1. orthorhombic rubidium triiodide (001) surface (space group No. 62), slab thickness = 14.7 Å: DFT-PBEsol CBM depth below vacuum 4.14 eV
2. hexagonal Y7Rh3 (space group No. 186): DFT (r2SCAN) lattice constant a 9.814 Å, c-axis lattice parameter 6.234 Å [expt.: a = 9.793, c = 6.196 Å (D10/2 (Th7Fe3 type))]
3. trigonal lithium hexafluoroplumbate (space group No. 162): DFT-PBEsol shear modulus (VRH average) 32.38 GPa, Hill Young's modulus EH 81.52 GPa, elastic stiffness c11 90.26 GPa, elastic stiffness c12 30.95 GPa, elastic stiffness c13 42.27 GPa
4. orthorhombic ordered Mg0.5Zn0.5Se (100) surface (space group No. 31), slab thickness = 4.1 Å: DFT (r2SCAN) surface energy per unit area 0.40 J m⁻²
5. monoclinic CoI3 (space group No. 12), 2D slab, 3-layer: r2SCAN+rVV10 cleaving energy 0.27 J m⁻²
6. tetragonal PtAg3 (100) surface (space group No. 139), slab thickness = 8.1 Å: vdW-DF3-opt1 (remark: doubtful: it includes the strain energy of another functional's geometry) surface energy per unit area 1.42 J m⁻²
7. Hf2ZrS4Se2, neutral S vacancy (site 3 of 4) in a sheet, 27-atom cell: DFT (LDA) work function Φ 5.19 eV
8. tetragonal Ti3IrRh2 (110) surface (space group No. 123), slab thickness = 8.2 Å: HISS mean density of states in a window of roughly ±0.2 eV centred on EF 0.431 states/eV per atom